## monoclinic HfO2, C(i), spin magnetic moments of 1 and 0 μB in charge states -1 and -2, respectively, metastable in charge state -1
DD-r2SCAN results
remark: one charge is never the lowest (negative U)
transition level above valence band (-1/-2): 3.90 eV
transition level below conduction band (-1/-2): 2.68 eV